First-principles data

gaseous Cu(thd), name: (2,2,6,6-tetramethyl-3,5-heptanedionato)copper by G0W0@ωB97X-D3(BJ)//ωB97X-D3(BJ) (remark: not checked against measurements) => binding energy of occupied level 19 (counted from the highest, with levels of like energy grouped) 15.6 eV, binding energy of occupied level 20 (counted from the highest, with levels of like energy grouped) 16.0 eV, binding energy of occupied level 21 (counted from the highest, with levels of like energy grouped) 16.5 eV, binding energy of occupied level 22 (counted from the highest, with levels of like energy grouped) 16.7 eV, binding energy of occupied level 23 (counted from the highest, with levels of like energy grouped) 17.5 eV, binding energy of occupied level 24 (counted from the highest, with levels of like energy grouped) 19.2 eV
bare Rh(111), ordered monolayer of the phosphonic acid C12H27O3P (R-PO(OH)2 → RPO3* + H2, R = dodecyl), 3.22 molecules per nm², 1 per cell by rev-vdW-DF2 => number of gauche bonds in the tails 0 per cell, mean number of bonds to the surface 3 per molecule, mean bond length from the molecule's O to the surface's Rh 2.05 Å
a single In adatom on Ta(100) by DFT (PBEsol) (remark: the same calculation in r2SCAN+rVV10 missed its lab check on metal adatoms) => adsorption energy from the free atom (negative if bound) -3.452 eV
ML WSe2, one impact of a neutral 50 eV Ar atom, normal incidence, impact parameter 1.12 Å to a topmost Se and 1.16 Å to W at 1.7 Å below the top, T = 0 K, at maximum force on the projectile by DFT (r2SCAN) (remark: not checked against measurements; one trajectory, not a mean) => potential energy (relative to the slab at rest and the projectile far away) 19.94 eV
iridium dioxide (No. 136), interstitial P (P(i)), p(PH3) = p(H2) = 1 bar, assuming no compound formation by r2SCAN+rVV10 on rescaled r2SCAN geometries (remark: not checked against measurements) => log10 of the solubility in P atoms per host atom (100 °C) -20.9, log10 of the solubility in P atoms per host atom (400 °C) -11.5, log10 of the solubility in P atoms per host atom (800 °C) -7.1
amorphous In-Zn oxide (In:Zn = 5:1), O atom (bonded to 2 In and 2 Zn; 3.64 Å from the defect) at interstitial H (charge +1; as a hydroxyl; nearest metals Zn at 2.5 Å, In at 2.6 Å, In at 2.6 Å, In at 3.0 Å and Zn at 3.2 Å) by DFT (r2SCAN) (remark: such values missed their lab check; a learned potential made the glass; the sign means little, as η is near 1) => quadrupole coupling C_Q of ¹⁷O 1.68 MHz, field-gradient asymmetry η 0.90
diffusion of subsurface H toward the Mo(111) surface, 8 H adatoms per cell (15.5 per nm²), the least tightly bound one going from its lowest-energy absorbed state 2.15–4.3 Å deep to the lowest-energy one up to 2.15 Å deep, the rest staying on the surface by BEEF-vdW on rescaled rev-vdW-DF2 geometries (remark: not checked against measurements; the saddle leads to a state with another adatom moved) => overall barrier (without zero-point energy) 0.25 eV
Si2CN4 (Aea2), Sr on C's site by DD-RSH-CAM (remark: this charge state isn't settled) => distance from the Sr atom to its nearest neighbour, N (charge -1) 2.34 Å, displacement of the Sr atom from the lattice site (charge -1) 1.96 Å, distance from the Sr atom to its nearest neighbour, N (charge -2) 2.18 Å, displacement of the Sr atom from the lattice site (charge -2) 1.86 Å
HfO2(-111) (monoclinic, hydroxylated, terminal OH 2.3/nm², bridging OH 2.3/nm²), band of the bend of OH bonded to two Hf (mixed with the Hf-O stretch of OH bonded to Hf; the 5th highest in wavenumber of 7 such; one mode per cell) at the reacting site before the step O-H* + O-Hf(OH)3* → (O)2Hf(OH)2* + H2O (earlier: HfCl4 binds at O-H and loses Cl as HCl, then H2O replaces the grafted group's Cl with OH, releasing HCl (three times)), in-plane cell area of 1.3 nm² by r2SCAN+rVV10 (remark: such values missed their lab check in r2SCAN+rVV10) => harmonic wavenumber 697 cm-1
bare monoclinic ZrO2(-111), ligand transfer O* + TiF4 → O-TiF3* + F*, which hands F to a top Zr atom (originally bonded to 6 O), 1.33 nm² cell by ωB97M-V//r2SCAN+rVV10 (remark: not checked against measurements) => activation barrier (from the adsorbed state) 0.34 eV, transition-state energy (relative to the separated reactants) -2.67 eV, reverse barrier 0.15 eV, overall barrier (largest rise from any state to a later one) 0.34 eV
SrF2 (111), reaction SrI2* → Sr vacancy + SrI2(g) at a top Sr atom (originally bonded to 7 F), surface area of 1.29 nm² per cell by ωB97M-V//r2SCAN+rVV10 (remark: not checked against measurements; a state may be metastable) => desorption energy of the etch product 6.38 eV
amorphous SiO2 with 4.1 OH per nm², band of the O-H stretch of weakly hydrogen-bonded OH bonded to Hf and Si (one mode per cell) at the reacting site after the step O-H* + O-Hf(OMe)3* → (O)2Hf(OMe)2* + MeOH (earlier: Hf(OMe)4 monomer binds at O-H and loses OMe as MeOH), 1.5 nm² cell by rev-vdW-DF2 (remark: not checked against measurements; one small patch, and a learned potential made the glass; the product may have lower forms) => infrared intensity (per cell, field normal to the surface) 23 km/mol
HF2⁻-mediated Si–Si scission of SiF3-Si(SiH3)2GeH3 (a cluster representing SiGe) in aqueous medium, associative pathway, 3 additional explicit waters, etchant concentration 1 mol/L by ωB97M-V/C-PCM//B3LYP-D4 (remark: this method missed its lab check) => Gibbs energy of the product complex relative to the separated reactants (25 °C) -133.6 kJ/mol
an extra Fe atom in amorphous Al2O3, charge +3, mean over cells' lowest sites by DFT (r2SCAN) (remark: a learned potential made the glass) => Bader charge of Fe 1.82 e, net spin moment 5 μB
CHCCHCHC* → CCHCHCC* + H* on Al/Cu-terminated η2-CuAl(001) (axes b < c < a) by RPBE//rev-vdW-DF2 (remark: not checked against measurements) => reaction energy (each species adsorbed separately) 0.35 eV
[TiO(C6H5O3)(OH)3]²⁻ in aqueous solution, distorted octahedral, singlet, ligand bound by 1 carbonyl O and 1 phenolic O; ligand, in any protonation state: maltolate by ωB97M-V/SMD//B3LYP-D4 with no outer waters => intrinsic atomic orbital charge on Ti 1.34 e, intrinsic atomic orbital charge on the maltolate ligand -0.64 e, mean intrinsic atomic orbital charge per hydroxide ligand -0.61 e, intrinsic atomic orbital charge on the oxo ligand -0.86 e, intrinsic atomic orbital charge on the most positive H 0.365 e
4H-carborundum, C-on-Si antisite defect complexed with a native C interstitial (C(Si)–C(i)), most stable configuration of each charge state by DFT (r2SCAN) (remark: not checked against measurements) => relaxation volume (charge +1, Fermi level at the valence band top) 0.9 Å³, relaxation volume (charge +1, Fermi level at the conduction band bottom) 1.2 Å³, slope of the formation energy with tensile biaxial strain in the (001) plane (charge +1, Fermi level at the valence band top) -45 meV/%, slope of the formation energy with tensile strain under uniaxial stress along [100] (charge +1, Fermi level at the valence band top, minimum over orientations) -87 meV/%, slope of the formation energy with tensile strain under uniaxial stress along [100] (charge +1, Fermi level at the valence band top, maximum over orientations) 121 meV/%
Ga-Zn-O in the amorphous phase (Ga:Zn at. ratio 1:2), Zn atom (neighbours O at 1.86, 1.91 and 1.94 Å; nearest metal Zn at 2.76 Å; 2.15 Å from the defect) at an O vacancy (charge +2; the missing O was bonded to 3 Zn; nearest metals Zn at 2.1 Å, Zn at 2.7 Å, Zn at 2.7 Å, Ga at 3.2 Å and Zn at 3.3 Å) by DFT (r2SCAN) (remark: such values missed their lab check; a learned potential made the glass; includes a lasting rearrangement of the glass) => quadrupole coupling C_Q of ⁶⁷Zn 51.3 MHz, field-gradient asymmetry η 0.31
amorphous multicomponent oxide with In, Ga and Zn cations in a mole ratio of 2:1:2, O atom (bonded to 3 In and 1 Zn; 3.76 Å from the defect) at interstitial H (charge -1; as a hydroxyl; nearest metals In at 2.6 Å, In at 2.7 Å, Ga at 2.7 Å, In at 2.8 Å and In at 3.0 Å) by HSE06 on r2SCAN geometries (remark: such values missed their lab check; a learned potential made the glass; it may ionize in a larger cell; metals trap two of the electrons, and in HSE06 such forms are almost never as stable as charge +1; includes a lasting rearrangement of the glass) => quadrupole coupling C_Q of ¹⁷O -3.22 MHz
homogeneous gas reaction RhH(CO)4 + F → Rh(CO)4 + HF (abstraction by F) by r2SCAN-D4//ωB97X-D3(BJ) (remark: the same calculation in ωB97M-V missed its lab check on transition metals' reaction enthalpies) => reaction enthalpy at 298 K -276.7 kJ/mol
diamond cubic elemental silicon, substitutional Al complexed with substitutional Se (Al(Si)–Se(Si)), most stable configuration of each charge state by hybrid DFT (HSE06) => lowest principal value of the elastic dipole (positive if it expands the crystal) (charge +1, Fermi level at the valence band top) 4.9 eV, middle principal value of the elastic dipole (positive if it expands the crystal) (charge +1, Fermi level at the valence band top) 6.1 eV, highest principal value of the elastic dipole (positive if it expands the crystal) (charge +1, Fermi level at the valence band top) 6.1 eV
amorphous HfAl2O5, reaction Hf-O + HCl → Hf-Cl + H-O of one molecule with one Hf-O bond, at one 2.07 Å bond picked as typical, with the attacked Hf bonded to 7 O, and the leaving O to 1 Al and 2 Hf at angles of 109° and 114° to the bond by rev-vdW-DF2 on r2SCAN+rVV10 geometries (remark: the same calculation in r2SCAN+rVV10 missed its lab check on reaction energies; a learned potential made the glass; other bonds change too; the search is unsure in glasses with a metal; the molecule falls apart with no barrier; the attacked bond doesn't fully break) => reaction energy (from the free gas and the empty glass, negative if favourable) 2.18 eV
bare anatase TiO2(101), ordered monolayer of the thiol C11H25NS (R-SH → RS* + H*, R = 11-aminoundecyl, H* on a surface anion), 3.45 molecules per nm², 2 per cell by rev-vdW-DF2 (remark: this kind of calculation missed its lab check; such tilts were far too large; protons moved, so the layer isn't quite the equation's product) => mean tilt of the tails from the surface normal 51 degrees
(Y, P) co-doped monoclinic Hf0.5Zr0.5O2 (P21/c) with 3.12% Y and 3.12% P on the cation sites, cell and ions relaxed to zero stress, single Hf15Zr15YPO64 SQS cell by DFT (r2SCAN) => mean static permittivity (at fixed strain) 19.1, lowest principal static permittivity (at fixed strain) 16.2, middle principal static permittivity (at fixed strain) 19.9, highest principal static permittivity (at fixed strain) 21.2
H diffusion along the Σ3 (111)[1-10] symmetric tilt grain boundary in fcc Ir by RPBE (remark: the same calculation in r2SCAN missed its lab check) => activation energy including any defect formation (along [1-10]) 0.29 eV, activation energy including any defect formation (along [11-2]) 0.29 eV, activation energy in the easiest direction minus the bulk's -0.02 eV, activation energy in the easiest direction minus the bulk's, plus the segregation energy -0.03 eV
hexagonal gallium(III) nitride, interstitial Mo (Mo(i)), charge +2, spin 1, about Cs symmetry, nucleus: N with 3 Ga at 1.93 to 1.96 Å and 1 Mo at 2.08 Å, 2.08 Å from the atom with the most spin by DD-PBE0 on HSE06 geometries => isotropic ¹⁴N hyperfine coupling a 0.73 MHz, axial ¹⁴N hyperfine coupling b (A∥ = a + 2b) -1.90 MHz, quadrupole coupling eQVzz/h of ¹⁴N -1.39 MHz, net spin on the atom (in its Voronoi cell) 0.152 electrons
In-Zn-O in the amorphous phase (In:Zn at. ratio 1:2), Zn atom (bonded to 4 O and 1 H; to 5 O without the defect; 1.94 Å from the defect) at an O vacancy holding one H (charge -1; as H on metal; the missing O was bonded to 2 In and 2 Zn; nearest metals In at 1.9 Å, Zn at 2.1 Å, Zn at 2.1 Å, In at 2.2 Å and Zn at 3.5 Å) by HSE06 on r2SCAN geometries (remark: such values missed their lab check; a learned potential made the glass; it may ionize in a larger cell; metals trap two of the electrons, and in HSE06 such forms are almost never as stable as charge +1) => quadrupole coupling C_Q of ⁶⁷Zn 21.5 MHz
B-doped silica glass with B/Si = 4/15 (simulated as Si30B8O72), reaction Si-O + H2 → Si-H + H-O of one molecule with one Si-O bond, representative scissile bond of 1.63 Å, attacked Si center 4-fold coordinated by O, departing O 2-fold by Si with a bond angle of 124° by PBE0-D3(BJ) on r2SCAN+rVV10 geometries (remark: the glass is a bond-switching model) => theoretical gap of the cell at Γ (before the molecule comes) 8.25 eV, theoretical gap of the cell at Γ (with the molecule beside it, before it reacts) 8.30 eV, theoretical gap of the cell at Γ (at the transition state) 7.10 eV, theoretical gap of the cell at Γ (in the product) 8.08 eV
bare TiSi2 (001) substrate (C54 phase), Zr atom (bonded to 4 N, and to Si of the surface) of intact adsorbed Zr(NMe2)4, coverage 0.64 × 10¹⁴ cm⁻² by PBEsol ΔSCF on r2SCAN+rVV10 geometries (remark: not checked against measurements; the thin slab distorts; the surface is metastable, as it has a lower form; a bond of the surface opens; less sure for a transition metal in a compound) => core-level Zr 3d5/2 binding-energy shift (relative to Zr bonded to 4 N in gaseous Zr(NMe2)4, after adding the adsorbate-free surface's work function) -0.80 eV
Zr-O bond breaking by H3PO4(aq) in ZrO2 modeled as a Zr(OH)3-OZr(OH)3 cluster, 4 additional explicit water molecules, 1 M etchant, pathway in which the metal first binds the incoming group by ωB97M-V/SMD//B3LYP-D4 (remark: this method missed its lab check; includes the metal's uptake of water; the metal may hold too few waters; forms with a further bridge, which can be much lower, were left out) => electronic energy of the reactant complex relative to the separated reactants -202.3 kJ/mol, electronic energy of the first transition state relative to the separated reactants (Zr-O forms) -177.5 kJ/mol, electronic energy of the first intermediate relative to the separated reactants (with the bond whole and a new group other than water on the metal) -229.8 kJ/mol, electronic energy of the second transition state relative to the separated reactants (H transfer) -190.2 kJ/mol, electronic energy of the second intermediate relative to the separated reactants (with the bond whole and a new group other than water on the metal) -194.3 kJ/mol, electronic energy of the third transition state relative to the separated reactants (Zr-O breaks) -173.1 kJ/mol
clean alpha-Al2O3 (0001), band of the Al-O stretch of O bonded to three Al and Hf (mixed with the Hf-O stretch of O bonded to Al and Hf; symmetric Hf-O stretch of O bonded to three Al and Hf; one mode per cell) at the reacting site after the step HfCl3* → HfCl2* + Cl* (earlier: HfCl4 dissociates at its bond to Cl), in-plane cell area of 1.4 nm² by DFT (PBEsol) (remark: such values missed their lab check in r2SCAN+rVV10; other bonds also changed, which the equation doesn't show; the product may have lower forms) => harmonic wavenumber 737 cm-1
amorphous In-Ga-Zn oxide (In:Ga:Zn = 4:2:3), Zn atom (bonded to 3 O; to 4 O without the defect; 3.77 Å from the defect) at an O vacancy with one H 2.7 Å away (charge -1; as H on metal; the missing O was bonded to 1 In, 1 Ga and 1 Zn; the metals nearest to the vacant site are Zn at 1.8 Å, In at 1.8 Å, In at 2.8 Å, In at 2.9 Å and Ga at 3.1 Å) by LAK on r2SCAN geometries (remark: such values missed their lab check; a learned potential made the glass; metals trap two of the electrons, and in HSE06 such forms are almost never as stable as charge +1) => quadrupole coupling C_Q of ⁶⁷Zn 48.2 MHz